When ordered Cd0.8Hg0.2S (space group Imm2) is calculated with PET-MAD-S 1.6 (machine-learned potential), the lowest zone-centre optic mode frequency (negative when imaginary) is 22.36 cm-1. We ran DFT-PBEsol on the (110) surface of BeH2 (space group I-42d) (13.9 Å film) and found that its electron affinity χ is 3.9 eV. We ran HSE06+D3(BJ) on a neutral Te-on-Se antisite (next to 2 Hf and 1 Ta) in HfTaSe2Te2 (space group P-1) (24-atom cell) and found that its electronic DOS in a window of about ±0.4 eV centered on the Fermi energy is 0.370 states/eV per atom. When a (001)-oriented surface of IrB2 (space group Pmmn) (8.0 Å slab) is calculated with MS-PBEl, the surface energy is 2.5 J/m^2. We ran HISS on a (001)-oriented surface of K2SnBr4 (space group C2/m) (15.7 Å slab) and found that its theoretical minimum direct band gap is 3.631 eV. We ran DFT-r2SCAN on Nb12CuPb3 (space group Fm-3) and found that its electronic DOS in a window of about ±0.4 eV centered on the Fermi energy is 1.209 states/eV per atom and its energy of mixing ΔE_mix (reference states: Nb3Cu and Nb3Pb, both in space group Pm-3n) is 33.96 meV/atom. We ran SevenNet-0 (machine-learned potential) on ZrAuNi4 (space group F-43m) and found that its compression modulus is 183 GPa. When AlGa2Se3 (space group P-1) is calculated with r2SCAN+D3(BJ), the crystallographic density Dx is 4.513 g/cc, the average nearest-neighbor distance ⟨dNN⟩ is 2.431 Å, the a is 6.519 Å, the unit-cell edge length b is 6.519 Å, the unit-cell edge length c is 8.351 Å and the average nearest-neighbor distance around Ga (CN = 4) is 2.469 Å. We ran PET-OMat-S (machine-learned potential) on a neutral Cr vacancy in Nb5Cr (space group Cmmm) (24-atom cell, Cr-rich) and found that its formation energy is 2.0 eV. We ran DFT-HSE06 on a cobalt-for-vanadium substitution (site 1 of 2) in bixbyite V2O3 (on 1 of 16 sublattice sites) (remark: doubtful: the run may have ended in a false, metastable or unconverged electronic or spin state) and found that its electronic DOS in a window of about ±0.4 eV centered on the Fermi energy is 0.028 states/eV per atom, its spin polarisation near the Fermi level is 100 %, its net spin magnetisation per cell is 30 μB and its largest on-site spin moment is 1.674 μB. When a neutral molybdenum-on-selenium antisite (site 4 of 4) in WTiMo2Se8 (space group Imm2) (vs. pure elements, 24 atoms/cell) is calculated with SG4 (remark: doubtful: it includes the strain energy of another functional's geometry), the formation energy is 3.9 eV. We ran DFT-r2SCAN on Pd3Ni3GeSi2 (space group P-62m) and found that its formation energy from the elements is -0.5 eV per atom. When the (110) surface of CsUAgSe3 (space group Cmcm) (4.0 Å film) is calculated with DFT-PBEsol, the electron affinity χ is 3.3 eV. We ran DFT (LDA) on a (110)-oriented surface of TiMo2 (space group I4/mmm) (6.6 Å slab) and found that its electronic DOS in a window of about ±0.2 eV centered on the Fermi energy is 1.222 states/eV per atom. We ran PBEsol+SOC on the (10-11) surface of Fe8Al3 (space group R-3m) (3.4 Å film) and found that its electron work function is 4.1 eV. We ran DFT-HSE06 on the (10-11) surface of Ba4Zn2In (space group R-3m) (9.8 Å film) and found that its electronic DOS in a window of about ±0.2 eV centered on the Fermi energy is 0.661 states/eV per atom.